DFT results

Task: estimate the DFT-r2SCAN result for In₉Co₂K (space group P6/mmm).
Answer: crystal density 7.04 g/cc, formation energy with respect to competing phases 1 meV atom⁻¹, E_coh 2.77 eV/atom and density of states at the Fermi energy 0.23 per eV per atom

Q: What does DFT-r2SCAN give for CaCo2Si2 (space group I4/mmm)?
A: The crystal density is 4.81 g/cc, the formation energy with respect to competing phases is -48 meV atom⁻¹, the E_coh is 4.72 eV/atom and the density of states at the Fermi energy is 0.32 per eV per atom.

Q: What does r2SCAN+rVV10 give for SrBa₂Cl₆ (space group I4/mmm)?
A: The crystal density is 3.44 g/cc, the formation energy with respect to competing phases is 25 meV atom⁻¹ and the E_coh is 4.56 eV/atom.

Q: What does r2SCAN+rVV10 give for LiSbSi₂O₆ (space group C2/c)?
A: The crystal density is 4.09 g/cc and the E_coh is 5.66 eV/atom.

Q: What does DFT-r2SCAN give for Th3Tc3Ga8 (space group Immm)?
A: The crystal density is 9.73 g/cc, the formation energy with respect to competing phases is 95 meV atom⁻¹, the E_coh is 4.71 eV/atom and the density of states at the Fermi energy is 0.50 per eV per atom.

In the lab, NaBiO3 (R-3) shows a density of 6.5 g/cm³ (given as relative density).
Q: What does DFT-r2SCAN give for NaBiO3 (space group Pnma)?
A: The crystal density is 7.20 g/cc, the formation energy with respect to competing phases is 33 meV atom⁻¹ and the E_coh is 3.62 eV/atom.

Task: estimate the r2SCAN+rVV10 result for NaAuTe2 (space group P21/c).
Answer: crystal density 6.60 g/cc, formation energy with respect to competing phases 121 meV atom⁻¹ and E_coh 2.84 eV/atom

Task: estimate the DFT-r2SCAN result for TaYN₂ (space group P6₃/mmc).
Answer: crystal density 10.26 g/cc, formation energy with respect to competing phases 24 meV atom⁻¹, E_coh 7.05 eV/atom and density of states at the Fermi energy 0.02 per eV per atom

Task: estimate the DFT-r2SCAN result for Ga₂Li (space group P6₃/mmc).
Answer: crystal density 4.77 g/cc, E_coh 2.69 eV/atom and density of states at the Fermi energy 0.31 per eV per atom

Q: What does DFT-r2SCAN give for TiAlRbO₄ (space group C2)?
A: The crystal density is 2.86 g/cc, the formation energy with respect to competing phases is 8 meV atom⁻¹ and the E_coh is 5.96 eV/atom.

Task: estimate the DFT-r2SCAN result for B19 VPt (space group Pmma).
Answer: crystal density 14.25 g/cc, formation energy with respect to competing phases -113 meV atom⁻¹, E_coh 5.85 eV/atom and density of states at the Fermi energy 0.48 per eV per atom

Q: What does DFT-r2SCAN give for Zr₄GeP₃ (space group Pm3̄m)?
A: The crystal density is 5.80 g/cc, the formation energy with respect to competing phases is 37 meV atom⁻¹, the E_coh is 5.95 eV/atom and the density of states at the Fermi energy is 0.43 per eV per atom.

Task: estimate the DFT-PBEsol result for WAlNaO₅ (space group Cc).
Answer: crystal density 5.20 g/cc

Q: What does DFT-r2SCAN give for InSr₃N (space group Pm3̄m)?
A: The crystal density is 4.41 g/cc, the E_coh is 3.12 eV/atom and the density of states at the Fermi energy is 0.541 per eV per atom.

Q: What does r2SCAN+D4 give for CuSeCN (space group P6₃mc)?
A: The crystal density is 3.64 g/cc and the formation energy with respect to competing phases is 366 meV atom⁻¹.

Q: What does DFT-r2SCAN give for D022 Ni₃Ta (space group I4/mmm)?
A: The crystal density is 12.35 g/cc, the E_coh is 5.82 eV/atom and the density of states at the Fermi energy is 0.36 per eV per atom.

Task: estimate the r2SCAN+rVV10 result for Cs2P2Se6 (space group Immm).
Answer: crystal density 4.13 g/cc, formation energy with respect to competing phases -5 meV atom⁻¹ and E_coh 3.16 eV/atom

Task: estimate the DFT-r2SCAN result for 3R-ScAgO₂.
Answer: crystal density 5.57 g/cc, formation energy with respect to competing phases -32 meV atom⁻¹ and E_coh 5.64 eV/atom

Q: What does DFT-r2SCAN give for NiLuAs (space group P6̄2m)?
A: The crystal density is 10.37 g/cc, the formation energy with respect to competing phases is 135 meV atom⁻¹, the E_coh is 4.94 eV/atom and the density of states at the Fermi energy is 0.17 per eV per atom.

Q: What does DFT-PBEsol give for Cu₂Pt₄IrRh₂ (space group Immm)?
A: The crystal density is 17.38 g/cc and the density of states at the Fermi energy is 1.22 per eV per atom.

Task: estimate the DFT-r2SCAN result for GaKAs (space group P4/nmm).
Answer: crystal density 3.75 g/cc, formation energy with respect to competing phases 127 meV atom⁻¹, E_coh 2.62 eV/atom and density of states at the Fermi energy 0.22 per eV per atom

Q: What does r2SCAN+rVV10 give for Mg₄SrSb₂Te₂ (space group R3̄m)?
A: The crystal density is 4.45 g/cc, the formation energy with respect to competing phases is 55 meV atom⁻¹ and the E_coh is 3.11 eV/atom.

Q: What does r2SCAN+rVV10 give for NbNiBiO₅ (space group Pm)?
A: The crystal density is 6.67 g/cc, the formation energy with respect to competing phases is 188 meV atom⁻¹ and the E_coh is 5.44 eV/atom.

As measured, SnNiZr (F-43m) has a density of 7.81 g/cm³ (MgAgAs type, X-ray density, X-ray powder diffraction).
Q: What does DFT-r2SCAN give for half-Heusler SnNiZr?
A: The crystal density is 7.81 g/cc, the formation energy with respect to competing phases is -204 meV atom⁻¹ and the E_coh is 5.29 eV/atom.